Q: What does r²SCAN+rVV10 give for Mn₃Al (P6₃/mmc, no. 194) (remark: not the ground state; doubtful)?
A: The orbital contribution to the magnetic moment of the most magnetic element is 0.002 Bohr magnetons.

Task: estimate the PBEsol result for CoPt₂Zn (P4mm, no. 99).
Answer: orbital contribution to the magnetic moment of the most magnetic element 0.049 Bohr magnetons

Q: What does r2SCAN give for ZnNi₅ (Cmmm, no. 65) (remark: doubtful)?
A: The orbital contribution to the magnetic moment of the most magnetic element is 0.041 Bohr magnetons.

Task: estimate the LDA result for MnCoPtAl (F-43m).
Answer: orbital contribution to the magnetic moment of the most magnetic element 0.049 Bohr magnetons